At the MACE-MPA-0 (machine-learned potential) level, Ti4GaSnN2 [P-6m2] shows a compression modulus of 144 GPa.
At the PET-MAD-S 1.6 (machine-learned potential) level, Nb3Mo5 [P4mm] shows a compression modulus of 156 GPa.
According to PET-OMAD-S (machine-learned potential), Ni2CuIn [P4/mmm] has a compression modulus of 156 GPa.
At the MACE-MPA-0 (machine-learned potential) level, BaCaS2O8 [R-3] shows a compression modulus of 43 GPa.
At the HSE level, MgZrIrTl [F-43m] shows a compression modulus of 141 GPa.
At the HSE level, Fe4AlGa3Ge4 [I4mm] shows a compression modulus of 150 GPa.
At the PET-OMAD-S (machine-learned potential) level, AlIn2Te2S2 [Cm] shows a compression modulus of 41 GPa.
At the GGA-PBEsol level, Nb5Ru [P4/mmm] shows a compression modulus of 208 GPa.